{"formula": "D024 TiPt3", "case": "Zn-on-Pt substitution (site 2 of 2), site fraction 1/24", "xc": "r²SCAN", "lattice constant a [Å]": 5.543, "lattice constant c [Å]": 9.058, "mean distance from the doped site to its 12 nearest neighbours [Å]": 2.762, "change in volume per atom [%]": -0.197}
{"formula": "trigonal SrCaAg2As2", "sg": "P-3m1, No. 164", "case": "(11-20) facet, 4.5 Å thick film", "xc": "HISS", "computed band gap [eV]": 1.0}
{"formula": "hexagonal Au3Zn", "sg": "P-6m2, No. 187", "case": "(11-20) facet, 4.4 Å thick film", "xc": "HSEsol", "density of states within about 0.2 eV of the Fermi level [states/eV per atom]": 0.292}
{"formula": "TaRh", "case": "(001) film, about 11 Å thick ({0001} on the underlying hexagonal axes), with Cu for the outermost Rh", "xc": "r²SCAN", "work function [eV]": 4.6}